DFT results

Crystal	Case	Functional	Remark	ΔE‡ for the hop into a neighboring Ru vacancy [eV]
substitutional Mg on the Ru site in amorphous Ru<sub>80</sub>P<sub>20</sub>	mean across local environments, one per site	r2SCAN	not checked against measurements; a learned potential made the glass; other atoms move most in some hops; some hops end in hardly any well; only 2 sites gave a value; sites were chosen for an easy hop of the host's atom	0.39
Ta on Ru's site in amorphous Ru46W28N26	mean over sites	r2SCAN	not checked against measurements; a learned potential made the glass; only 2 sites gave a value; sites were chosen for an easy hop of the host's atom	0.84
substitutional Au on the Ru site in amorphous Ru<sub>72</sub>B<sub>28</sub>	mean across local environments, one per site	PBEsol on r2SCAN geometries	not checked against measurements; a learned potential made the glass; some hops end in hardly any well; sites were chosen for an easy hop of the host's atom	0.55
substitutional B on the Ru site in amorphous Ru<sub>37</sub>Ta<sub>37</sub>N<sub>26</sub>	mean across local environments, one per site	PBEsol on r2SCAN geometries	not checked against measurements; a learned potential made the glass; some hops don't start from their lowest state; only 2 sites gave a value; sites were chosen for an easy hop of the host's atom	1.06